Calculated properties

| Formula | Symmetry | Functional | Remark | Energy of mixing from YCu and YIn in the Pm-3m structure [meV/atom] |
|---|---|---|---|---|
| Y4InCu3 | Im-3m | WC | doubtful: it includes the strain energy of another functional's geometry | 58.10 |
| CuInY2 | P4/mmm | TPSS | doubtful: it includes the strain energy of another functional's geometry | 61.73 |